formula; space group; system; functional; result
ordered In₀.₅Al₀.₅P; P3m1; -; N12; V/N 22 Å^3/atom
Pt₅GaP; P4/mmm; -; DFT-r2SCAN; lowest ω_opt(Γ) (< 0 if imaginary) 57.72 cm-1
SrZrGe₂O₇; C2; -; rigid-ion Morse (force field); compression modulus 131 GPa
CuBiZrS4; Imma; at 0.5 GPa; DFT-HSE06; computed bandgap 1.0 eV